DFT results

Q: What does rSCAN give for Ca<sub>2</sub>O<sub>8</sub>TeW in I-4?
A: The theoretical smallest direct gap is 3.640 eV.